Computed values

Task: estimate the r²SCAN+rVV10 result for Na₂GaAlSe₄ in I4̄.
Answer: mean Bader charge (Na) 0.86 e, mean Bader charge (Ga) 1.12 e, mean Bader charge (Al) 2.24 e and mean Bader charge (Se) -1.27 e

Task: estimate the r²SCAN result for CeCm₄O₁₀ in I4/mmm.
Answer: mean Bader charge (Ce) 2.40 e, mean Bader charge (Cm) 2.34 e and mean Bader charge (O) -1.18 e

Task: estimate the r²SCAN result for La₆CN₃F₂ in C2/m.
Answer: mean Bader charge (La) 1.57 e, mean Bader charge (C) -2.08 e, mean Bader charge (N) -1.85 e and mean Bader charge (F) -0.90 e

Task: estimate the r²SCAN result for FeNiRh₄Al₂ in P4/mmm.
Answer: mean Bader charge (Fe) 0.75 e, mean Bader charge (Ni) 0.23 e, mean Bader charge (Rh) -1.24 e and mean Bader charge (Al) 2.00 e

Task: estimate the r²SCAN result for SrBeAsH in P3m1.
Answer: mean Bader charge (Sr) 1.44 e, mean Bader charge (Be) 1.54 e, mean Bader charge (As) -2.13 e and mean Bader charge (H) -0.86 e

Q: What does r²SCAN give for CaAu₅Al in I4̄m2?
A: The mean Bader charge (Ca) is 1.48 e, the mean Bader charge (Au) is -0.64 e and the mean Bader charge (Al) is 1.70 e.

Task: estimate the r²SCAN+rVV10 result for KAg₂AsSe₃S in Cm.
Answer: mean Bader charge (K) 0.82 e, mean Bader charge (Ag) 0.36 e, mean Bader charge (As) 0.78 e, mean Bader charge (Se) -0.54 e and mean Bader charge (S) -0.70 e

Task: estimate the r²SCAN result for Ba₂RhF₈ in C2/m.
Answer: mean Bader charge (Ba) 1.75 e, mean Bader charge (Rh) 2.04 e and mean Bader charge (F) -0.69 e

Task: estimate the r²SCAN result for Zr5SnGe2 in I4/mcm.
Answer: mean Bader charge (Zr) 1.06 e, mean Bader charge (Sn) -1.91 e and mean Bader charge (Ge) -1.70 e

Task: estimate the r²SCAN+rVV10 result for ScZr₂Te₄ in C2/m.
Answer: mean Bader charge (Sc) 1.57 e, mean Bader charge (Zr) 1.50 e and mean Bader charge (Te) -1.14 e

Q: What does r²SCAN give for RbNaAs₂O₆ in C2/c?
A: The mean Bader charge (Rb) is 0.89 e, the mean Bader charge (Na) is 0.91 e, the mean Bader charge (As) is 2.75 e and the mean Bader charge (O) is -1.22 e.

Q: What does r²SCAN give for Y3Co4B4C3 in I4/mmm?
A: The mean Bader charge (Y) is 1.87 e, the mean Bader charge (Co) is -0.03 e, the mean Bader charge (B) is 0.36 e and the mean Bader charge (C) is -2.31 e.

Q: What does r²SCAN give for Ca2InO3F in P4/nmm?
A: The mean Bader charge (Ca) is 1.61 e, the mean Bader charge (In) is 1.94 e, the mean Bader charge (O) is -1.43 e and the mean Bader charge (F) is -0.87 e.

Q: What does r²SCAN give for Sr₂Ir₃ZnGe₄ in P4̄m2?
A: The mean Bader charge (Sr) is 1.40 e, the mean Bader charge (Ir) is -1.16 e, the mean Bader charge (Zn) is 0.24 e and the mean Bader charge (Ge) is 0.11 e.

Q: What does r²SCAN+rVV10 give for C₁₂H₁₄ClN₃ in P1̄?
A: The mean Bader charge (C) is 0.18 e, the mean Bader charge (H) is 0.05 e, the mean Bader charge (N) is -0.86 e and the mean Bader charge (Cl) is -0.28 e.

Task: estimate the r²SCAN result for Ca₅CrN₅ in Pbcm.
Answer: mean Bader charge (Ca) 1.42 e, mean Bader charge (Cr) 1.67 e and mean Bader charge (N) -1.76 e

Q: What does r²SCAN give for RbYbP₄O₁₂ in P2₁/c?
A: The mean Bader charge (Rb) is 0.91 e, the mean Bader charge (Yb) is 2.35 e, the mean Bader charge (P) is 3.87 e and the mean Bader charge (O) is -1.56 e.

Task: estimate the r²SCAN result for Ba₂B₄Se₁₃ in P2₁/c.
Answer: mean Bader charge (Ba) 1.51 e, mean Bader charge (B) 0.84 e and mean Bader charge (Se) -0.49 e

Task: estimate the r²SCAN result for SrLaAg₃ in Cmcm.
Answer: mean Bader charge (Sr) 1.40 e, mean Bader charge (La) 1.22 e and mean Bader charge (Ag) -0.87 e

Task: estimate the r²SCAN result for MnAu7 in Fm-3m.
Answer: mean Bader charge (Mn) 1.07 e and mean Bader charge (Au) -0.15 e

Task: estimate the r²SCAN result for AgNb3O8 in Ibam.
Answer: mean Bader charge (Ag) 0.75 e, mean Bader charge (Nb) 2.88 e and mean Bader charge (O) -1.17 e

Q: What does r²SCAN give for SrCa2Ge4 in Immm?
A: The mean Bader charge (Sr) is 1.37 e, the mean Bader charge (Ca) is 1.35 e and the mean Bader charge (Ge) is -1.02 e.

Task: estimate the r²SCAN result for Mg₂Cu₃Ge in P6₃/mmc.
Answer: mean Bader charge (Mg) 1.59 e, mean Bader charge (Cu) -0.72 e and mean Bader charge (Ge) -1.03 e

Q: What does r²SCAN+U give for Ba₂CuFe₂F₁₄ in P1̄?
A: The mean Bader charge (Ba) is 1.78 e, the mean Bader charge (Cu) is 1.65 e, the mean Bader charge (Fe) is 2.17 e and the mean Bader charge (F) is -0.68 e.

Q: What does r²SCAN+rVV10 give for KPb2Br5 in P21/c?
A: The mean Bader charge (K) is 0.86 e, the mean Bader charge (Pb) is 1.23 e and the mean Bader charge (Br) is -0.66 e.

Task: estimate the r²SCAN result for Na₃Ca₂SbO₆ in Fddd.
Answer: mean Bader charge (Na) 0.86 e, mean Bader charge (Ca) 1.55 e, mean Bader charge (Sb) 2.93 e and mean Bader charge (O) -1.44 e

Q: What does r²SCAN give for TiNbGeC in P-6m2?
A: The mean Bader charge (Ti) is 1.54 e, the mean Bader charge (Nb) is 1.33 e, the mean Bader charge (Ge) is -0.94 e and the mean Bader charge (C) is -1.93 e.

Q: What does r²SCAN+rVV10 give for Cs₅Re₂N₆ in C2/c?
A: The mean Bader charge (Cs) is 0.80 e, the mean Bader charge (Re) is 2.03 e and the mean Bader charge (N) is -1.34 e.

Q: What does r²SCAN+U give for NiCoP₄O₁₂ in C2/c?
A: The mean Bader charge (Ni) is 1.46 e, the mean Bader charge (Co) is 1.54 e, the mean Bader charge (P) is 3.89 e and the mean Bader charge (O) is -1.55 e.

Task: estimate the r²SCAN+rVV10 result for C₂H₆N₂S in P1̄.
Answer: mean Bader charge (C) 0.64 e, mean Bader charge (H) 0.26 e, mean Bader charge (N) -1.31 e and mean Bader charge (S) -0.23 e

Q: What does r²SCAN give for NdRhSi₂ in Cmcm?
A: The mean Bader charge (Nd) is 1.57 e, the mean Bader charge (Rh) is -1.50 e and the mean Bader charge (Si) is -0.03 e.

Q: What does r²SCAN give for Sc₂Pd₄GeSi in Amm2?
A: The mean Bader charge (Sc) is 1.65 e, the mean Bader charge (Pd) is -0.87 e, the mean Bader charge (Ge) is -0.09 e and the mean Bader charge (Si) is 0.26 e.